Computed values

DFT (r2SCAN) run on Ir1 Mo2 Ni1 (No. 47) finished: calculated band-gap energy = 0.00 eV